Calculated properties

Q: What does PBEsol on HSE06 geometries give for Tc incorporated on the Al sublattice in AlN (charge -2, spin 2, about Cs symmetry, nucleus: Al with 4 N at 1.82 to 1.91 Å, 3.01 Å from the atom with the most spin, mean of 2 alike) (remark: the isotropic part lacks core polarization)?
A: The isotropic component of the aluminum-27 hyperfine interaction is 4.58 MHz and the ²⁷Al dipolar hyperfine coupling b (A_∥ = a_iso + 2b) is 0.45 MHz.